formula, space group, case, method, calculated direct band gap [eV], measured
Ga4Al2P3As3, P-4m2, +4.5% uniaxial strain along [100], DD-RSH-CAM, 1.665, -
caesium lead chloride, R-3c, at the lattice parameters of CsPbBr3, GLLB-SC, 4.487, -
Ca3WO6, P21/c, +0.75% shear strain between [100] and [010], DFT-PBEsol, 3.410, -
ordered SrS0.5Se0.5, R3m, -, LC-ωPBE, 8.481, -
ordered Sc0.5Al0.5N, P2/m, -, DD-r²SCANH, 2.000, -
B2PSb, R3m, "+2% strain along [11-20], no Poisson relaxation", hybrid DFT (HSE06), 1.523, -
CGe3O8, C2, -, MS-PBEl, 4.439, -
tetragonal silicon(IV) sulfide, I-42d, -, HSEsol, 4.220, -
Ge5Si, P-4m2, -, r²SCAN+rVV10, 0.550, -
Ga4AlPAs4, R3m, -, DFT (r2SCAN), 1.208, -
CsSnH, Ama2, +2.25% shear strain between [010] and [100], GW (G0W0@r²SCAN), 1.560, -
AlAs2Ga4P3, R3m, -, DFT-PBEsol, 1.214, -
InPS3Se, P1, -, hybrid DFT (HSE06), 3.313, -
rocksalt sodium fluoride, Fm-3m, +1.5% equibiaxial strain in (111), hybrid DFT (HSE06), 8.478, unstrained NaF (Fm-3m): band gap = 11.0 eV
ordered GaP0.75Sb0.25, I-42m, -, M06-SX, 1.636, -
BrCl2I, P-1, -, DD-r²SCANH, 3.757, -